First-principles data

compound  symmetry  theory  remark  ΔE_mix vs. P63/mmc Na2MgPb and P63/mmc Na2InPb [meV/atom]
Na4MgInPb2  P-6m2  DFT-PBE  doubtful: the cell and its end members may not have kept one structure  3.426